Computed values

* SC16 GaAs, bismuth substituting for gallium, substitution level 1/16: r²SCAN+D3(BJ) calculated maximum gap around the Fermi energy 0.274 eV, calculated HOMO-LUMO energy gap ΔEHL 0.274 eV [experiment: undoped GaAs (phase not stated): band gap 1.43 eV (E0 gap)]
* Zr2Ge3SiN8 in Imm2, neutral N vacancy (next to 3 Ge), 28-atom cell: GGA-PBEsol calculated maximum gap around the Fermi energy 0.412 eV, calculated HOMO-LUMO energy gap ΔEHL 0.000 eV
* Ag1 In3 P2 Se2 in P-4m2, silicon substituting for phosphorus, substitution level 1/8: HSE calculated maximum gap around the Fermi energy 0.756 eV, calculated HOMO-LUMO energy gap ΔEHL 0.000 eV
* Ag1 Ga1 Se4 Zn2 in Pm, lead substituting for gallium, substitution level 1/4: HSE calculated maximum gap around the Fermi energy 1.419 eV, calculated HOMO-LUMO energy gap ΔEHL 0.000 eV